r2SCAN predicts that Co2Ir3Pt2 in Cmmm, no. 65 has an electrons per atom (filled shells, Co 3d) of 7.6, a band centre from the Fermi level (filled shells, Co 3d) of -2.81 eV, an electrons per atom (filled shells, Ir 5d) of 7.9, a band centre from the Fermi level (filled shells, Ir 5d) of -3.81 eV, an electrons per atom (filled shells, Pt 5d) of 8.9 and a band centre from the Fermi level (filled shells, Pt 5d) of -3.52 eV. r2SCAN predicts that La2MnRh4Sb3 in P-4m2, no. 115 has an electrons per atom (filled shells, La 5d) of 2.2, a band centre from the Fermi level (filled shells, La 5d) of -2.50 eV, an electrons per atom (filled shells, La 4f) of 0.2, a band centre from the Fermi level (filled shells, La 4f) of -1.89 eV, an electrons per atom (filled shells, Mn 3d) of 5.5 and a band centre from the Fermi level (filled shells, Mn 3d) of -3.21 eV. r2SCAN gives Ba2Ga4SnGe3 in P-4m2, no. 115 an electrons per atom (filled shells, Ba 5p) of 5.9, a band centre from the Fermi level (filled shells, Ba 5p) of -14.24 eV, an electrons per atom (filled shells, Ga 4s) of 1.3, a band centre from the Fermi level (filled shells, Ga 4s) of -6.43 eV, an electrons per atom (filled shells, Ga 4p) of 2.1 and a band centre from the Fermi level (filled shells, Ga 4p) of -3.98 eV. r2SCAN predicts that Y3InO in P63/mmc has an electrons per atom (filled shells, O 2p) of 4.9 and a band centre from the Fermi level (filled shells, O 2p) of -6.27 eV. r²SCAN+U gives Li2CuCo(PO4)2 in P21/m, no. 11 an electrons per atom (filled shells, O 2p) of 5.1 and a band centre from the valence band top (filled shells, O 2p) of -4.18 eV. r2SCAN predicts that RhGeF6 in P-1, no. 2 has an electrons per atom (filled shells, Rh 4d) of 7.4, a band centre from the valence band top (filled shells, Rh 4d) of -0.83 eV, an electrons per atom (filled shells, Ge 4s) of 0.5, a band centre from the valence band top (filled shells, Ge 4s) of -10.07 eV, an electrons per atom (filled shells, Ge 4p) of 0.7 and a band centre from the valence band top (filled shells, Ge 4p) of -7.27 eV. r2SCAN predicts that Li2ZnGeO4 in Pmn21, no. 31 has an electrons per atom (filled shells, O 2p) of 5.2 and a band centre from the valence band top (filled shells, O 2p) of -1.90 eV. r2SCAN gives BaGa2Ge2O8 in C2/c an electrons per atom (filled shells, Ge 4s) of 0.5, a band centre from the valence band top (filled shells, Ge 4s) of -6.48 eV, an electrons per atom (filled shells, Ge 4p) of 1.0, a band centre from the valence band top (filled shells, Ge 4p) of -3.24 eV, an electrons per atom (filled shells, O 2p) of 5.0 and a band centre from the valence band top (filled shells, O 2p) of -1.64 eV. r2SCAN predicts that NbV5Ga6 in P2/m, no. 10 has an electrons per atom (filled shells, Ga 4p) of 2.4 and a band centre from the Fermi level (filled shells, Ga 4p) of -3.98 eV. r2SCAN predicts that LaAgPb in P63mc, no. 186 has an electrons per atom (filled shells, Pb 6s) of 1.5, a band centre from the Fermi level (filled shells, Pb 6s) of -9.10 eV, an electrons per atom (filled shells, Pb 6p) of 3.1 and a band centre from the Fermi level (filled shells, Pb 6p) of -2.09 eV. r2SCAN gives MoCr5Si2 in P-4m2, no. 115 an electrons per atom (filled shells, Mo 4d) of 5.4, a band centre from the Fermi level (filled shells, Mo 4d) of -3.20 eV, an electrons per atom (filled shells, Cr 3d) of 5.2, a band centre from the Fermi level (filled shells, Cr 3d) of -2.42 eV, an electrons per atom (filled shells, Si 3p) of 3.0 and a band centre from the Fermi level (filled shells, Si 3p) of -4.39 eV. r2SCAN predicts that NbNi9Ga2 in P4/mmm has an electrons per atom (filled shells, Nb 4d) of 4.4, a band centre from the Fermi level (filled shells, Nb 4d) of -3.57 eV, an electrons per atom (filled shells, Ni 3d) of 8.8, a band centre from the Fermi level (filled shells, Ni 3d) of -2.03 eV, an electrons per atom (filled shells, Ga 4s) of 1.3 and a band centre from the Fermi level (filled shells, Ga 4s) of -7.49 eV. r2SCAN predicts that La2Rh4SnGe3 in P-4m2 has an electrons per atom (filled shells, La 5d) of 2.0, a band centre from the Fermi level (filled shells, La 5d) of -2.63 eV, an electrons per atom (filled shells, La 4f) of 0.2, a band centre from the Fermi level (filled shells, La 4f) of -1.84 eV, an electrons per atom (filled shells, Rh 4d) of 8.4 and a band centre from the Fermi level (filled shells, Rh 4d) of -2.70 eV. r2SCAN predicts that MnIr3 in P63/mmc, no. 194 has an electrons per atom (filled shells, Mn 3d) of 5.6, a band centre from the Fermi level (filled shells, Mn 3d) of -2.84 eV, an electrons per atom (filled shells, Ir 5d) of 7.9 and a band centre from the Fermi level (filled shells, Ir 5d) of -3.70 eV. r2SCAN gives Zr5In4Ga in P4/mmm, no. 123 an electrons per atom (filled shells, Ga 4s) of 1.1, a band centre from the Fermi level (filled shells, Ga 4s) of -6.69 eV, an electrons per atom (filled shells, Ga 4p) of 2.2 and a band centre from the Fermi level (filled shells, Ga 4p) of -2.64 eV. r2SCAN predicts that Sc2WC2 in C2/c, no. 15 has an electrons per atom (filled shells, Sc 3d) of 1.8, a band centre from the Fermi level (filled shells, Sc 3d) of -2.41 eV, an electrons per atom (filled shells, W 5d) of 4.7, an electrons per atom (filled shells, C 2p) of 3.4 and a band centre from the Fermi level (filled shells, C 2p) of -3.77 eV. r²SCAN+rVV10 gives SrIn2I4 in C2/m, no. 12 an electrons per atom (filled shells, In 5s) of 1.8, a band centre from the valence band top (filled shells, In 5s) of -3.01 eV, an electrons per atom (filled shells, In 5p) of 1.1, an electrons per atom (filled shells, I 5p) of 5.4 and a band centre from the valence band top (filled shells, I 5p) of -2.17 eV. r2SCAN predicts that CaAu6Al3 in P1, no. 1 has an electrons per atom (filled shells, Au 5d) of 9.7, a band centre from the Fermi level (filled shells, Au 5d) of -5.10 eV, an electrons per atom (filled shells, Al 3p) of 2.4 and a band centre from the Fermi level (filled shells, Al 3p) of -3.92 eV. r²SCAN+rVV10 predicts that As3SI7 in Cm, no. 8 has an electrons per atom (filled shells, As 4s) of 1.9, a band centre from the valence band top (filled shells, As 4s) of -10.09 eV, an electrons per atom (filled shells, As 4p) of 2.7, an electrons per atom (filled shells, S 3p) of 4.4, a band centre from the valence band top (filled shells, S 3p) of -2.84 eV and an electrons per atom (filled shells, I 5p) of 5.1. r²SCAN+U predicts that BaNp2F8 in C2/m has an electrons per atom (filled shells, F 2p) of 5.5 and a band centre from the valence band top (filled shells, F 2p) of -5.74 eV. r²SCAN+rVV10 gives La6Sb3AsSe2 in C2/m, no. 12 an electrons per atom (filled shells, La 5d) of 2.0, an electrons per atom (filled shells, La 4f) of 0.2, a band centre from the Fermi level (filled shells, La 4f) of -2.04 eV, an electrons per atom (filled shells, Sb 5s) of 1.5, a band centre from the Fermi level (filled shells, Sb 5s) of -9.08 eV and an electrons per atom (filled shells, Sb 5p) of 3.7. r2SCAN gives MnRh8Pt2 in C2/m, no. 12 an electrons per atom (filled shells, Mn 3d) of 5.5, a band centre from the Fermi level (filled shells, Mn 3d) of -2.87 eV, an electrons per atom (filled shells, Rh 4d) of 8.2, a band centre from the Fermi level (filled shells, Rh 4d) of -2.95 eV, an electrons per atom (filled shells, Pt 5d) of 8.8 and a band centre from the Fermi level (filled shells, Pt 5d) of -3.87 eV. r²SCAN+U predicts that CaFe2Sb2(PO4)6 in R-3, no. 148 has an electrons per atom (filled shells, P 3p) of 1.0, a band centre from the valence band top (filled shells, P 3p) of -5.04 eV, an electrons per atom (filled shells, O 2p) of 5.1 and a band centre from the valence band top (filled shells, O 2p) of -2.75 eV. r²SCAN+rVV10 predicts that YAuSnTe3 in P21/m, no. 11 has an electrons per atom (filled shells, Te 5s) of 1.8, a band centre from the valence band top (filled shells, Te 5s) of -11.24 eV, an electrons per atom (filled shells, Te 5p) of 4.5 and a band centre from the valence band top (filled shells, Te 5p) of -2.60 eV.